Calculations on VZrI6 (P-31m) with r²SCAN+U+rVV10 yield a bulk over shear modulus of 1.58, a longitudinal sound speed of 2.19 km/s, a transverse sound speed of 1.28 km/s, a mean sound speed of 1.42 km/s, a Debye temperature of 126 K and a minimum lattice thermal conductivity of 0.24 W/(m K).

Calculations on Rh2SrSi2 (Fddd) with r2SCAN (remark: metallic, and in good metals electrons carry most of the heat) yield a bulk over shear modulus of 2.40, a longitudinal sound speed of 5.35 km/s, a transverse sound speed of 2.77 km/s, a mean sound speed of 3.10 km/s, a Debye temperature of 345 K and a minimum lattice thermal conductivity of 0.85 W/(m K).

With r2SCAN, we obtain for SmRhO3 (Pnma) a bulk over shear modulus of 2.75, a longitudinal sound speed of 6.01 km/s, a transverse sound speed of 2.97 km/s, a mean sound speed of 3.33 km/s, a Debye temperature of 435 K and a minimum lattice thermal conductivity of 1.3 W/(m K).

With r2SCAN, we obtain for Ta2V3C4 (C2/m) (remark: metallic, and in good metals electrons carry most of the heat) a bulk over shear modulus of 1.60, a longitudinal sound speed of 7.06 km/s, a transverse sound speed of 4.13 km/s, a mean sound speed of 4.58 km/s, a Debye temperature of 619 K and a minimum lattice thermal conductivity of 1.8 W/(m K).

Calculations on ZnCaSi2O6 (C2/c) with r2SCAN yield a bulk over shear modulus of 1.76, a longitudinal sound speed of 6.82 km/s, a transverse sound speed of 3.88 km/s, a mean sound speed of 4.31 km/s, a Debye temperature of 553 K and a minimum lattice thermal conductivity of 1.5 W/(m K).

Calculations on Pt4Y3 (R-3) with r2SCAN (remark: metallic, and in good metals electrons carry most of the heat) yield a bulk over shear modulus of 3.67, a longitudinal sound speed of 3.71 km/s, a transverse sound speed of 1.66 km/s, a mean sound speed of 1.87 km/s, a Debye temperature of 203 K and a minimum lattice thermal conductivity of 0.52 W/(m K).

Calculations on RuNi2Sr6O12 (C2/m) with r²SCAN+U (remark: metallic, and in good metals electrons carry most of the heat) yield a bulk over shear modulus of 1.80, a longitudinal sound speed of 6.15 km/s, a transverse sound speed of 3.47 km/s, a mean sound speed of 3.86 km/s, a Debye temperature of 486 K and a minimum lattice thermal conductivity of 1.3 W/(m K).

Calculations on LuSrLiS3 (C2/m) with r2SCAN yield a bulk over shear modulus of 1.54, a longitudinal sound speed of 4.95 km/s, a transverse sound speed of 2.92 km/s, a mean sound speed of 3.24 km/s, a Debye temperature of 345 K and a minimum lattice thermal conductivity of 0.77 W/(m K).

Calculations on PtRu6Nb5 (Immm) with r2SCAN (remark: metallic, and in good metals electrons carry most of the heat) yield a bulk over shear modulus of 3.06, a longitudinal sound speed of 5.71 km/s, a transverse sound speed of 2.72 km/s, a mean sound speed of 3.06 km/s, a Debye temperature of 365 K and a minimum lattice thermal conductivity of 0.99 W/(m K).

With r2SCAN, we obtain for MgAuO2 (Cmmm) a bulk over shear modulus of 2.52, a longitudinal sound speed of 5.10 km/s, a transverse sound speed of 2.60 km/s, a mean sound speed of 2.91 km/s, a Debye temperature of 379 K and a minimum lattice thermal conductivity of 1.1 W/(m K).

Calculations on Mg2TiGeN4 (Pmn21) with r2SCAN yield a bulk over shear modulus of 2.13, a longitudinal sound speed of 8.05 km/s, a transverse sound speed of 4.32 km/s, a mean sound speed of 4.83 km/s, a Debye temperature of 627 K and a minimum lattice thermal conductivity of 1.8 W/(m K).

Calculations on C2H6BaN4O5 (P21/c) with r²SCAN+rVV10 yield a bulk over shear modulus of 2.74, a longitudinal sound speed of 4.26 km/s, a transverse sound speed of 2.11 km/s, a mean sound speed of 2.37 km/s, a Debye temperature of 324 K and a minimum lattice thermal conductivity of 1.0 W/(m K).

With r2SCAN, we obtain for CsClO3 (R3m) a bulk over shear modulus of 1.85, a longitudinal sound speed of 2.90 km/s, a transverse sound speed of 1.63 km/s, a mean sound speed of 1.81 km/s, a Debye temperature of 200 K and a minimum lattice thermal conductivity of 0.47 W/(m K).

Calculations on Al2MnTe4 (P-42m) with r²SCAN+rVV10 yield a bulk over shear modulus of 2.05, a longitudinal sound speed of 3.58 km/s, a transverse sound speed of 1.95 km/s, a mean sound speed of 2.17 km/s, a Debye temperature of 205 K and a minimum lattice thermal conductivity of 0.42 W/(m K).

Calculations on Ni4BaAs3 (P4/mmm) with r2SCAN (remark: metallic, and in good metals electrons carry most of the heat) yield a bulk over shear modulus of 2.68, a longitudinal sound speed of 4.43 km/s, a transverse sound speed of 2.21 km/s, a mean sound speed of 2.48 km/s, a Debye temperature of 285 K and a minimum lattice thermal conductivity of 0.73 W/(m K).

With r²SCAN+rVV10, we obtain for ZnIn2TeS3 (P2/m) a bulk over shear modulus of 2.05, a longitudinal sound speed of 3.55 km/s, a transverse sound speed of 1.93 km/s, a mean sound speed of 2.15 km/s, a Debye temperature of 218 K and a minimum lattice thermal conductivity of 0.48 W/(m K).

Calculations on LiMg2Tl (Fm-3m) with r2SCAN (remark: metallic, and in good metals electrons carry most of the heat) yield a bulk over shear modulus of 1.90, a longitudinal sound speed of 3.58 km/s, a transverse sound speed of 1.99 km/s, a mean sound speed of 2.22 km/s, a Debye temperature of 241 K and a minimum lattice thermal conductivity of 0.56 W/(m K).

With r2SCAN, we obtain for SnGa2Pd7 (I4/mmm) (remark: metallic, and in good metals electrons carry most of the heat) a bulk over shear modulus of 3.35, a longitudinal sound speed of 4.57 km/s, a transverse sound speed of 2.11 km/s, a mean sound speed of 2.38 km/s, a Debye temperature of 280 K and a minimum lattice thermal conductivity of 0.77 W/(m K).

Calculations on Al3NiMg3Si2 (P-62m) with r2SCAN (remark: metallic, and in good metals electrons carry most of the heat) yield a bulk over shear modulus of 1.64, a longitudinal sound speed of 7.27 km/s, a transverse sound speed of 4.22 km/s, a mean sound speed of 4.68 km/s, a Debye temperature of 549 K and a minimum lattice thermal conductivity of 1.4 W/(m K).

With r2SCAN, we obtain for PdAgZn4 (C2/m) (remark: metallic, and in good metals electrons carry most of the heat) a bulk over shear modulus of 3.90, a longitudinal sound speed of 4.15 km/s, a transverse sound speed of 1.82 km/s, a mean sound speed of 2.05 km/s, a Debye temperature of 251 K and a minimum lattice thermal conductivity of 0.73 W/(m K).

With r2SCAN, we obtain for Nb5Mo4Ir (P4/mmm) (remark: metallic, and in good metals electrons carry most of the heat) a bulk over shear modulus of 2.94, a longitudinal sound speed of 5.71 km/s, a transverse sound speed of 2.76 km/s, a mean sound speed of 3.11 km/s, a Debye temperature of 362 K and a minimum lattice thermal conductivity of 0.96 W/(m K).

With r2SCAN, we obtain for Co2ZnSi (P4/mmm) (remark: metallic, and in good metals electrons carry most of the heat) a bulk over shear modulus of 1.83, a longitudinal sound speed of 6.50 km/s, a transverse sound speed of 3.65 km/s, a mean sound speed of 4.06 km/s, a Debye temperature of 546 K and a minimum lattice thermal conductivity of 1.6 W/(m K).

With r2SCAN, we obtain for AlAu3Y (P21/m) (remark: metallic, and in good metals electrons carry most of the heat) a bulk over shear modulus of 4.10, a longitudinal sound speed of 3.56 km/s, a transverse sound speed of 1.53 km/s, a mean sound speed of 1.73 km/s, a Debye temperature of 191 K and a minimum lattice thermal conductivity of 0.51 W/(m K).

Calculations on AlCsCl4 (Pnma) with r²SCAN+rVV10 yield a bulk over shear modulus of 2.70, a longitudinal sound speed of 2.74 km/s, a transverse sound speed of 1.36 km/s, a mean sound speed of 1.53 km/s, a Debye temperature of 145 K and a minimum lattice thermal conductivity of 0.31 W/(m K).

Calculations on Sn2RhCa2 (C2/m) with r2SCAN (remark: metallic, and in good metals electrons carry most of the heat) yield a bulk over shear modulus of 2.32, a longitudinal sound speed of 4.11 km/s, a transverse sound speed of 2.15 km/s, a mean sound speed of 2.40 km/s, a Debye temperature of 243 K and a minimum lattice thermal conductivity of 0.54 W/(m K).

Calculations on ScPtAs (F-43m) with r2SCAN yield a bulk over shear modulus of 2.57, a longitudinal sound speed of 4.67 km/s, a transverse sound speed of 2.36 km/s, a mean sound speed of 2.65 km/s, a Debye temperature of 294 K and a minimum lattice thermal conductivity of 0.73 W/(m K).

With r2SCAN, we obtain for Sc4MgSe5 (I4/m) (remark: metallic, and in good metals electrons carry most of the heat) a bulk over shear modulus of 2.01, a longitudinal sound speed of 5.31 km/s, a transverse sound speed of 2.90 km/s, a mean sound speed of 3.24 km/s, a Debye temperature of 353 K and a minimum lattice thermal conductivity of 0.83 W/(m K).

Calculations on Zn7Pd2Y3 (R-3m) with r2SCAN (remark: metallic, and in good metals electrons carry most of the heat) yield a bulk over shear modulus of 2.58, a longitudinal sound speed of 4.36 km/s, a transverse sound speed of 2.20 km/s, a mean sound speed of 2.47 km/s, a Debye temperature of 281 K and a minimum lattice thermal conductivity of 0.71 W/(m K).

Calculations on CuIr3Y2Si4 (P-4m2) with r2SCAN (remark: metallic, and in good metals electrons carry most of the heat) yield a bulk over shear modulus of 3.32, a longitudinal sound speed of 5.08 km/s, a transverse sound speed of 2.35 km/s, a mean sound speed of 2.65 km/s, a Debye temperature of 310 K and a minimum lattice thermal conductivity of 0.84 W/(m K).

Calculations on Y3CoB7 (Cmcm) with r2SCAN (remark: metallic, and in good metals electrons carry most of the heat) yield a bulk over shear modulus of 1.13, a longitudinal sound speed of 8.06 km/s, a transverse sound speed of 5.13 km/s, a mean sound speed of 5.64 km/s, a Debye temperature of 746 K and a minimum lattice thermal conductivity of 2.0 W/(m K).

Calculations on Ir3NiSr2Ge4 (P-4m2) with r2SCAN (remark: metallic, and in good metals electrons carry most of the heat) yield a bulk over shear modulus of 3.77, a longitudinal sound speed of 4.14 km/s, a transverse sound speed of 1.83 km/s, a mean sound speed of 2.07 km/s, a Debye temperature of 232 K and a minimum lattice thermal conductivity of 0.62 W/(m K).

Calculations on HfMgSc2 (R-3m) with r2SCAN (remark: metallic, and in good metals electrons carry most of the heat) yield a bulk over shear modulus of 1.70, a longitudinal sound speed of 4.61 km/s, a transverse sound speed of 2.65 km/s, a mean sound speed of 2.94 km/s, a Debye temperature of 305 K and a minimum lattice thermal conductivity of 0.67 W/(m K).